Compound, Space group, Case, Functional, Remark, Result
LuAg4, C2/m, "neutral Lu vacancy, 30-atom cell", r²SCAN+SOC, -, DOS near E_F (about ±0.4 eV) 0.336 states/eV per atom
Ca2Zn4AlSn3, No. 21, -, r2SCAN, -, DOS near E_F (about ±0.4 eV) 0.252 states/eV per atom
HfZrSe3Te, No. 164, "Se-site Br (site 1 of 3), 1-in-18 replacement", r²SCAN+D3(BJ), -, DOS near E_F (about ±0.4 eV) 0.266 states/eV per atom
4H(b)-TaSe2, -, "Ta-site vanadium (site 2 of 2), 6.25% V-doped", r²SCAN+D3(BJ)-ATM, -, DOS near E_F (about ±0.4 eV) 0.419 states/eV per atom; spin polarization ratio near the Fermi energy -5.42 %; maximum site-projected spin moment 1.749 μ_B
GeSi13C2, Cm, "neutral O interstitial, 32-atom cell", HSE12s, -, DOS near E_F (about ±0.4 eV) 0.042 states/eV per atom
NiAs-type IrSn, -, "Sn-site Co, 16.7% Co-doped", OFR2, -, DOS near E_F (about ±0.4 eV) 0.615 states/eV per atom; spin polarization ratio near the Fermi energy -19.49 %; total magnetic moment per cell 2.794 μ_B; maximum site-projected spin moment 2.143 μ_B
Nb3Zn, No. 223, -, r²SCAN+SOC, -, DOS near E_F (about ±0.4 eV) 1.192 states/eV per atom
Zr2Nb2CN, P4mm, -, HSE06, -, DOS near E_F (about ±0.4 eV) 0.474 states/eV per atom
Au3Ag2, No. 139, -, r2SCAN, -, DOS near E_F (about ±0.4 eV) 0.238 states/eV per atom
Y3Rh9Sn3Si2, No. 189, -, r²SCAN+SOC, -, DOS near E_F (about ±0.4 eV) 0.272 states/eV per atom
SrPtGa3, No. 15, "Ga-site Si (5-fold site), 1-in-18 replacement", SG4, -, DOS near E_F (about ±0.4 eV) 0.338 states/eV per atom
Co2NbGe2, No. 139, -, SOGGA, -, DOS near E_F (about ±0.4 eV) 0.746 states/eV per atom
Sc2Al, No. 194, "Al-site Zn, 1-in-12 replacement", PBEsol, -, DOS near E_F (about ±0.4 eV) 1.094 states/eV per atom
YNb2Pd9, No. 123, "neutral Nb vacancy, supercell of 24 atoms", HISS, -, DOS near E_F (about ±0.4 eV) 0.179 states/eV per atom
Zr10FeSb5, C2, -, HSE12s, -, DOS near E_F (about ±0.4 eV) 0.553 states/eV per atom; maximum site-projected spin moment 3.447 μ_B
cubic perovskite BaMoO3, No. 221, "Ba-site Ti, 1-in-8 replacement", LDA, doubtful: the cell's symmetry or starting geometry may have kept it from a lower structure, DOS near E_F (about ±0.4 eV) 0.444 states/eV per atom; spin polarization ratio near the Fermi energy 16.25 %; total magnetic moment per cell 1.999 μ_B; maximum site-projected spin moment 1.830 μ_B
Mg4Ag3, R-3, -, HSE06, doubtful, DOS near E_F (about ±0.4 eV) 0.279 states/eV per atom
TiNb2Sn, No. 131, "neutral Ti vacancy, supercell of 32 atoms", HSE06, "doubtful: the average over energy may be far from the value at the Fermi level itself, and can even change the other way", DOS near E_F (about ±0.4 eV) 0.878 states/eV per atom
Ti5FeN6, No. 12, "neutral N vacancy (site 2 of 2), supercell of 36 atoms", r²SCAN+rVV10, not the ground state, DOS near E_F (about ±0.4 eV) 0.397 states/eV per atom; spin polarization ratio near the Fermi energy -13.45 %; total magnetic moment per cell 11.66 μ_B; maximum site-projected spin moment 3.389 μ_B
Ta4B7P, Pmm2, middle pair, r2SCAN, -, DOS near E_F (about ±0.4 eV) 0.335 states/eV per atom
Zr6NbAu, No. 12, "Au-site In, 1-in-4 replacement", r2SCAN, -, DOS near E_F (about ±0.4 eV) 1.202 states/eV per atom
HfWC, No. 157, "neutral C vacancy (site 2 of 2), supercell of 27 atoms", r2SCAN, -, DOS near E_F (about ±0.4 eV) 0.504 states/eV per atom
In3SbTe2, No. 12, "Te-site P, 1-in-10 replacement", PBEsol+D3, -, DOS near E_F (about ±0.4 eV) 0.301 states/eV per atom
Ba2FeO2F2, I4/mmm, -, N12, -, DOS near E_F (about ±0.4 eV) 0.363 states/eV per atom; spin polarization ratio near the Fermi energy -72.59 %; maximum site-projected spin moment 2.996 μ_B